| compound | case | method | remark | result |
|---|---|---|---|---|
| H-containing B_Si complex near the interface of HfO2/SiO2 on Si0.75Ge0.25(001) coherently strained to Si | 0.0 Å into the Si0.75Ge0.25 from interface 1, the upper (001) face of Si0.75Ge0.25 against SiO2 | HSE06 | one site in one model; one charge is only metastable; this method missed its lab check | E(0/-2) − E_V, with E_V of Si0.75Ge0.25 1.66 eV |
| Sn on Si's site near the interface of SiO2 on Si0.75Ge0.25(001) strained to Si | 1.1 Å into the amorphous SiO2 from interface 1, at a site bonded to 4 O | r2SCAN | one site in one model; one charge is only metastable; the same calculation in HSE06 missed its lab check | E(0/-1) − E_V, with E_V of Si0.75Ge0.25 1.50 eV; E(0/-2) − E_V, with E_V of Si0.75Ge0.25 0.92 eV |
| Au on Si's site near the interface of pseudomorphic Si0.75Ge0.25 on Si(001) | 2.1 Å into the Si0.75Ge0.25 from interface 1, at a site bonded to 4 Si | HSE06 | one site in one model | E(+1/0) − E_V, with E_V of Si0.75Ge0.25 0.09 eV; (+1/0) charge transition level below the CBM of Si0.75Ge0.25 0.83 eV; (+1/0) charge transition level above the Si VBM 0.35 eV; CTL (+1/0) depth below the Si CBM 0.78 eV; E(0/-1) − E_V, with E_V of Si0.75Ge0.25 0.36 eV; (0/-1) charge transition level below the CBM of Si0.75Ge0.25 0.55 eV |